Calculated properties

According to DFT-LDA, magnetite (iron(II,III) oxide) (Fd-3m, #227) has a density of states N(E) averaged over approximately E_F ± 0.4 eV of 0.830 states/eV per atom, a spin polarization ratio near the Fermi energy of -29.81 % and a largest single-site spin moment (m_max) of 4.070 μB. Experimentally, Fe3O4 (Fd-3m) has an ordered moment of 4 μB (powder, for Fe, 298 K, A (tetrahedral) site, room temperature uncertain).

According to HSEsol, a neutral interstitial C atom in tetragonal VPd6Sb (P4/mmm, #123) (32-atom cell) has a density of states N(E) averaged over approximately E_F ± 0.4 eV of 0.361 states/eV per atom, a spin polarization ratio near the Fermi energy of 23.45 %, a net spin magnetic moment per cell of 7.587 μB and a largest single-site spin moment (m_max) of 2.013 μB.

At the r2SCAN meta-GGA level, a Mo-on-Sb substitution in tetradymite-type Sb2SeTe2 (1 in 14) (remark: doubtful: it includes the strain energy of another functional's geometry) shows a substitution energy of 0.06 eV.

According to r2SCAN meta-GGA, HgPb2Br4 (C2/m) has a closest atom–atom distance of 2.942 Å.

At the DFT (PBEsol) level, a neutral Ag vacancy (12-fold site) in orthorhombic Au8Ag3Ga2 (Cmmm, #65) (26-atom cell) shows a density of states N(E) averaged over approximately E_F ± 0.4 eV of 0.305 states/eV per atom.

According to rVV10, VPtS4 (C2/m) has a net magnetic moment μ of 0.17 μB per atom.

At the rVV10 level, a two-dimensional (2D) nanosheet of trigonal Li2TeCl6 (P-31m, #162) (3 layers) shows an ionization potential of 7.52 eV.

According to HSE06 hybrid DFT, a neutral Zn vacancy (site 1 of 3) in monoclinic MgAu6Zn5 (C2/m, #12) (24-atom cell) (remark: doubtful) has a density of states N(E) averaged over approximately E_F ± 0.4 eV of 0.207 states/eV per atom.

At the r2SCAN meta-GGA level, orthorhombic Hf3SiN(110) (Cmcm, #63) (6.4 Å film) shows a WF of 3.55 eV.

At the DFT (PBEsol) level, orthorhombic Ti12CO3N2 (Cmm2, #35) shows an average volume per atom of 12.1 Å^3/atom.

At the r2SCAN meta-GGA level, a neutral Pd vacancy (next to 10 Ag and 2 Pd) in Pd3Ag5 (Cmmm) (32-atom cell) shows a density of states N(E) averaged over approximately E_F ± 0.4 eV of 0.334 states/eV per atom.

At the DFT (PBEsol) level, hexagonal LaPtPdIn(11-20) (P-6m2, #187) (9.2 Å film) shows a WF of 3.67 eV.

At the DFT (PBEsol) level, the (001) surface of Fe3Si4 (C2/m) (8.9 Å film) shows an average nearest-neighbour interatomic distance of 2.270 Å, a separation of the film's two opposite outermost atomic planes of 7.379 Å and a closest atom–atom distance of 2.214 Å.

At the r2SCAN meta-GGA level, a neutral In-on-Te antisite in Pd7InBi2Te2 (I4/mmm) (24-atom cell) shows an average outward displacement of the defect's nearest neighbors of -0.016 Å and a largest displacement of a host atom of 0.101 Å.

At the DFT (PBEsol) level, orthorhombic Mg2GeSiN4 (Pmn21, #31) shows a bulk modulus of 166 GPa.

According to r2SCAN+rVV10, Cu4Zn3 (I4/mmm) has a density of states N(E) averaged over approximately E_F ± 0.4 eV of 0.251 states/eV per atom.

According to r2SCAN meta-GGA, an I-on-Te substitution in orthorhombic Sc4As3Te (Cmmm, #65) (1 in 4) has an a of 7.928 Å, a lattice parameter b of 11.16 Å, a lattice parameter c of 3.931 Å, an average nearest-neighbor distance at the 6-coordinate dopant site of 2.982 Å and an atomic volume change ΔΩ/Ω_0 of 0.327 %.

According to HSE06 hybrid DFT, hexagonal Sr3MnN3(0001) (P63/m, #176) (10.4 Å film) has an ionization potential of 2.96 eV.

According to PBEsol+U, a neutral interstitial Li atom in hexagonal gadolinium trihydride (P-3c1, #165) (24-atom cell) has a density of states N(E) averaged over approximately E_F ± 0.4 eV of 0.081 states/eV per atom, a net spin magnetic moment per cell of 42.37 μB and a largest single-site spin moment (m_max) of 6.879 μB.

According to r2SCAN meta-GGA, a Ca-on-Cd substitution in stannite Cu2CdGeTe4 (1 in 4) has an a of 6.254 Å, a lattice parameter c of 11.92 Å, an average nearest-neighbor distance at the 4-coordinate dopant site of 2.999 Å and an atomic volume change ΔΩ/Ω_0 of 1.621 %.

According to r2SCAN+D3(BJ)+SOC, a Hg-on-Cd substitution (site 2 of 2) in tetragonal Cd3ZnS4 (P-4m2, #115) (1 in 12) has a substitution energy of 1.13 eV.

According to r2SCAN meta-GGA, monoclinic Pd6AuSb2(010) (C2/m, #12) (6.2 Å film) has an average nearest-neighbour interatomic distance of 2.717 Å, a separation of the film's two opposite outermost atomic planes of 4.559 Å and a closest atom–atom distance of 2.691 Å.

At the HSE06 hybrid DFT level, a Co-on-Fe substitution in Heusler MnFe2Si (1 in 16) (remark: doubtful: it includes the strain energy of another functional's geometry) shows a substitution energy of -2.22 eV.

According to r2SCAN meta-GGA, monoclinic CsRbBi2S4(100) (C2, #5) (11.8 Å film) has an EA of 2.93 eV.